## unsupported 6-cation-layer (100) slab cleaved from ferroelectric o-HfO2 (Pca21), polar axis c, 1×2 cell, bare, doped with 1 Nb for Hf and 1 N for O per 51 Å² cell, dopants in the middle layers
r²SCAN+rVV10 results
remark: not checked against measurements; the doped film is only metastable
solution energy (taking up monoclinic NbON and giving off monoclinic HfO2): 0.551 eV per Nb
magnitude of the change on doping in the vacuum-level step: 0.12 eV